First-principles data

copper(II) oxide (CuO), 2D slab, on the lattice of SnO by PBE → workfunction 4.90 eV
tantalum(IV) sulfide (TaS2), 2D slab by PBEsol → workfunction 5.08 eV
WVS2Te2, 2D slab, +3% biaxial strain in its plane by PBE (remark: doubtful) → workfunction 4.78 eV
TaWTe4, 2D slab by WC → workfunction 4.98 eV
carbon (C), 2D slab by rSCAN (remark: doubtful) → workfunction 4.33 eV
WReS4, 2D slab, -1% uniaxial strain in its plane, at right angles to a shortest lattice vector by PBE → workfunction 4.26 eV
MoVS4, 2D slab, +2% uniaxial strain in its plane, at right angles to a shortest lattice vector by optB86b-vdW → workfunction 6.13 eV
NbZrS2Te2, 2D slab, -1.2% biaxial strain in its plane by r2SCAN+rVV10 → workfunction 4.87 eV
NbSnSe4, 2D slab by PBE (remark: doubtful) → workfunction 5.29 eV
MoPtS4, 2D slab by HSE06 (remark: doubtful: this k-mesh is coarse for a metal) → workfunction 5.60 eV
HfSnS2Se2, sheet, +2% uniaxial strain in its plane, at right angles to a shortest lattice vector by RPBE (remark: doubtful) → workfunction 5.98 eV
NbTe2, sheet by r2SCAN+rVV10 → workfunction 5.18 eV